## OsPuB4 [Pbam, orthorhombic]
r2SCAN results
PDOS(EF) of plutonium 6d orbitals per eV per atom of Pu: 0.12
PDOS(EF) of plutonium 5f orbitals per eV per atom of Pu: 1.24
PDOS(EF) of osmium 5d orbitals per eV per atom of Os: 0.23
PDOS(EF) of boron 2p orbitals per eV per atom of B: 0.052

## PdRhSr6 [C2/m, monoclinic]
r2SCAN+rVV10 results
PDOS(EF) of strontium 4d orbitals per eV per atom of Sr: 0.54
PDOS(EF) of rhodium 4d orbitals per eV per atom of Rh: 0.11
PDOS(EF) of palladium 4d orbitals per eV per atom of Pd: 0.034

## Sc2GeTe [P6_3/mmc, hexagonal]
r2SCAN results
PDOS(EF) of scandium 3d orbitals per eV per atom of Sc: 0.21
PDOS(EF) of germanium 4s orbitals per eV per atom of Ge: 0.00
PDOS(EF) of germanium 4p orbitals per eV per atom of Ge: 0.089
PDOS(EF) of tellurium 5s orbitals per eV per atom of Te: 0.00
PDOS(EF) of tellurium 5p orbitals per eV per atom of Te: 0.061

## Ga4InPd [I4/mcm, tetragonal]
r2SCAN results
PDOS(EF) of palladium 4d orbitals per eV per atom of Pd: 0.12
PDOS(EF) of indium 5s orbitals per eV per atom of In: 0.067
PDOS(EF) of indium 5p orbitals per eV per atom of In: 0.13
PDOS(EF) of gallium 4s orbitals per eV per atom of Ga: 0.073
PDOS(EF) of gallium 4p orbitals per eV per atom of Ga: 0.22

## SnFe2Ba3O9 [P-3m1, trigonal]
r2SCAN+U results
PDOS(EF) of barium 5d orbitals per eV per atom of Ba: 0.008
PDOS(EF) of iron 3d orbitals per eV per atom of Fe: 0.081
PDOS(EF) of tin 5s orbitals per eV per atom of Sn: 0.003
PDOS(EF) of tin 5p orbitals per eV per atom of Sn: 0.009
PDOS(EF) of oxygen 2p orbitals per eV per atom of O: 0.27

## Ta4NiTe4 [Pbam, orthorhombic]
r2SCAN+rVV10 results
PDOS(EF) of nickel 3d orbitals per eV per atom of Ni: 1.08
PDOS(EF) of tantalum 5d orbitals per eV per atom of Ta: 1.15
PDOS(EF) of tellurium 5s orbitals per eV per atom of Te: 0.010
PDOS(EF) of tellurium 5p orbitals per eV per atom of Te: 0.20

## Ti6TaCo5 [Immm]
r2SCAN results
PDOS(EF) of titanium 3d orbitals per eV per atom of Ti: 0.55
PDOS(EF) of tantalum 5d orbitals per eV per atom of Ta: 0.91
PDOS(EF) of cobalt 3d orbitals per eV per atom of Co: 0.26

## VPt12Al3 [P4/mmm]
r2SCAN results
PDOS(EF) of vanadium 3d orbitals per eV per atom of V: 0.87
PDOS(EF) of platinum 5d orbitals per eV per atom of Pt: 0.70
PDOS(EF) of aluminum 3p orbitals per eV per atom of Al: 0.067

## Ba4Ge5Si2 [P2/m, monoclinic]
r2SCAN results
PDOS(EF) of barium 5d orbitals per eV per atom of Ba: 0.43
PDOS(EF) of germanium 4s orbitals per eV per atom of Ge: 0.043
PDOS(EF) of germanium 4p orbitals per eV per atom of Ge: 0.30
PDOS(EF) of silicon 3p orbitals per eV per atom of Si: 0.25

## SnIn2Pt2RuY3 [Amm2, orthorhombic]
r2SCAN results
PDOS(EF) of yttrium 4d orbitals per eV per atom of Y: 0.75
PDOS(EF) of ruthenium 4d orbitals per eV per atom of Ru: 0.83
PDOS(EF) of platinum 5d orbitals per eV per atom of Pt: 0.15
PDOS(EF) of indium 5s orbitals per eV per atom of In: 0.024
PDOS(EF) of indium 5p orbitals per eV per atom of In: 0.56
PDOS(EF) of tin 5s orbitals per eV per atom of Sn: 0.024

## Ru3ZrC [Pm-3m, cubic]
r2SCAN results
PDOS(EF) of zirconium 4d orbitals per eV per atom of Zr: 0.035
PDOS(EF) of ruthenium 4d orbitals per eV per atom of Ru: 0.41
PDOS(EF) of carbon 2p orbitals per eV per atom of C: 0.011

## Pd15ScLa4 [P4/mmm, tetragonal]
r2SCAN results
PDOS(EF) of lanthanum 5d orbitals per eV per atom of La: 0.35
PDOS(EF) of lanthanum 4f orbitals per eV per atom of La: 0.028
PDOS(EF) of scandium 3d orbitals per eV per atom of Sc: 0.29
PDOS(EF) of palladium 4d orbitals per eV per atom of Pd: 0.066